Calculated properties

Formula, Method, Remark, Result
CH3C(CH2)NCHCNC adsorbed on Ni-terminated δ-Ni2Si(100) (axes b < a < c), r²SCAN+rVV10//rev-vdW-DF2, the same calculation in rev-vdW-DF2 missed its lab check, "formation energy relative to CH₄(g), NH₃(g) and H₂(g) 8.81 eV"
SiCl adsorbed on Si-terminated C54-TiSi2(111), r²SCAN+rVV10//rev-vdW-DF2, the same calculation in rev-vdW-DF2 missed its lab check, "formation energy relative to SiH₄(g), HCl(g) and H₂(g) -0.91 eV"